First-principles data

single Cu adatom at a close-packed step on vicinal Mo(110) by GGA-PBEsol (remark: the same calculation in r2SCAN+rVV10 missed its lab check on barriers) → energy barrier for adatom hops across the upper terrace 0.263 eV, step-edge diffusion barrier (hopping along the step's foot) 0.367 eV, step-down diffusion barrier via the hopping mechanism, relative to the upper-edge site 0.563 eV, Ehrlich-Schwoebel (ES) barrier, hopping mechanism, as descent saddle minus terrace saddle 0.395 eV, exchange barrier for interlayer transport down the step, measured from the upper-edge site 1.012 eV, ESB for descent by exchange (descent transition state relative to terrace transition state) 0.844 eV
a single Cu adatom at an A step (with a square microfacet), with Ag in every second site of its edge, of Cu(111) by r2SCAN+rVV10 (remark: this method missed its lab check on barriers; the added element's arrangement is assumed) → energy barrier for adatom hops across the upper terrace 0.064 eV, step-edge diffusion barrier (hopping along the step's foot) 0.299 eV, step-down diffusion barrier via the hopping mechanism, relative to the upper-edge site 0.812 eV, Ehrlich-Schwoebel (ES) barrier, hopping mechanism, as descent saddle minus terrace saddle 0.681 eV, exchange barrier for interlayer transport down the step, measured from the upper-edge site 0.309 eV, ESB for descent by exchange (descent transition state relative to terrace transition state) 0.178 eV
single Rh adatom at a B-type step on Rh(111) with 50% Bi in the edge row, at every other site by GGA-PBEsol (remark: the same calculation in r2SCAN+rVV10 missed its lab check on barriers; the added element's arrangement is assumed) → energy barrier for adatom hops across the upper terrace 0.194 eV
single Ir adatom at a B-type step on Ir(111) with 50% Ag in the edge row, at every other site by r2SCAN+rVV10 (remark: this method missed its lab check on barriers; the adatom is metastable, as it's lower once it enters or rearranges the surface; the added element's arrangement is assumed) → energy barrier for adatom hops across the upper terrace 0.501 eV, step-edge diffusion barrier (hopping along the step's foot) 0.664 eV, step-down diffusion barrier via the hopping mechanism, relative to the upper-edge site 1.664 eV, Ehrlich-Schwoebel (ES) barrier, hopping mechanism, as descent saddle minus terrace saddle 0.879 eV, exchange barrier for interlayer transport down the step, measured from the upper-edge site 0.495 eV, ESB for descent by exchange (descent transition state relative to terrace transition state) -0.290 eV
isolated Ru adatom at the B-type step of Ru(0001), triangular microfacet, with every third step-edge site occupied by Sb by GGA-PBEsol (remark: the same calculation in r2SCAN+rVV10 missed its lab check on barriers; the adatom is metastable, as it's lower once it enters or rearranges the surface; it may sink or react before it hops; functionals disagree on its spin; the added element's arrangement is assumed) → energy barrier for adatom hops across the upper terrace 0.935 eV, step-edge diffusion barrier (hopping along the step's foot) 1.002 eV, step-down diffusion barrier via the hopping mechanism, relative to the upper-edge site 0.887 eV, Ehrlich-Schwoebel (ES) barrier, hopping mechanism, as descent saddle minus terrace saddle 0.449 eV, exchange barrier for interlayer transport down the step, measured from the upper-edge site 0.564 eV, ESB for descent by exchange (descent transition state relative to terrace transition state) 0.126 eV